Calculated properties

Calculations on HfCoNiSi2 in I-4m2 with DFT (PBEsol) yield a volume of 13.1 Å³ per atom.